Task: estimate the DFT (PBEsol) result for Cr₂AlAs (#4) (+3% biaxial strain in the (100) plane).
Answer: near-Fermi-level density of states (DOS, window half-width ≈ 0.2 eV) 0.824 states/eV per atom, degree of spin polarisation around E_F 12.97 %, largest atomic spin magnetic moment 1.586 μ_B and average in-plane normal stress (+ tensile, − compressive) 7.176 GPa

Task: estimate the PET-OMAD-S (machine-learned potential) result for ordered Mg₀.₅Zn₀.₅WO₄ (#3).
Answer: bulk modulus K 147 GPa

When ZnSe (F-43m) is measured, the formation enthalpy is -38 kcal/mol (298 K).
Q: What does RPBE give for wurtzite ZnSe (P63mc)?
A: The heat of formation is -0.68 eV/atom.

Q: What does DFT (PBEsol) give for Ru₃Co₂Ga₅ (#166) (-1.5% biaxial strain in the (0001) plane) (remark: doubtful)?
A: The near-Fermi-level density of states (DOS, window half-width ≈ 0.2 eV) is 0.551 states/eV per atom.

Q: What does DFT (PBEsol) give for ScNbSi₂ (#31) (+2.4% biaxial strain in the (010) plane)?
A: The maximum distance from Si to its first-shell neighbors is 2.921 Å and the out-of-plane strain ε_⊥ for the (010) orientation is -1.891 %.

Task: estimate the DFT (PBEsol) result for ordered LaCl₁.₅Br₁.₅ (#6).
Answer: heat of formation -2.35 eV/atom

Q: What does DFT (PBE) give for Mg2In2O5 (P63/mmc)?
A: The heat of formation is -1.99 eV/atom.

Task: estimate the DFT (PBE) result for ordered GaP₀.₂₅As₀.₅Sb₀.₂₅ (#25) (remark: doubtful).
Answer: G_H 37.82 GPa, Hill Young's modulus E_H 92.41 GPa, isotropic Poisson ratio (VRH) 0.222, Vickers hardness (empirical model) 5.711 GPa, speed of sound (longitudinal, polycrystalline) 4.626 km/s and aggregate shear-wave velocity V_S 2.767 km/s

Q: What does DFT (PBEsol) give for Ba₂CaWS₆ (#87) (-3% biaxial strain in the (001) plane, other dimensions held) (remark: doubtful: the gap is so narrow that the bands may be crossed or inverted)?
A: The calculated lowest direct band-gap energy E_dir is 0.326 eV.

Q: What does DFT (PBE) give for a sheet of SnSSe?
A: The electron affinity is 5.07 eV.

Q: What does PET-OMat-S (machine-learned potential) give for Ge3Si3N8 (C2) (+2.4% uniaxial strain along [100])?
A: The total energy per atom referenced to zero strain is 6.466 meV per atom and the uniaxial stress (+ tensile, − compressive) is 8.046 GPa.

Q: What does DFT (PBE) give for PtNi₃PbSi (#156)?
A: The near-Fermi-level density of states (DOS, window half-width ≈ 0.4 eV) is 0.568 states/eV per atom.